Computed values

r2SCAN+U gives cubic magnesium ferrite (MgFe2O4) (Fd-3m) (at 300 K) a frequency below which heat is carried (50%) of 64 cm-1 and a frequency below which heat is carried (90%) of 166 cm-1.
r2SCAN+rVV10 predicts that monoclinic tin thiohypodiphosphate (Sn2P2S6) (Pc) has a rms displacement at 298 K (S, a) of 0.126 Å, a rms displacement at 298 K (S, b) of 0.131 Å and a rms displacement at 298 K (S, c) of 0.129 Å.
DFT (r2SCAN) predicts that tetragonal LaBiCu2O2S2 (P4mm) has a mean phonon frequency (La) of 134 cm-1, a mean phonon frequency (Bi) of 99 cm-1, a mean phonon frequency (Cu) of 86 cm-1, a mean phonon frequency (O) of 375 cm-1 and a mean phonon frequency (S) of 218 cm-1.
hybrid DFT (HSE06) gives tetragonal MgZrN2 (I4_1/amd) an electronic permittivity of 7.42, a refractive index of 2.72, a birefringence of 0.085, a reflectance below the gap of 0.214 and an electronic polarisability of 7.44 Å³ per formula unit.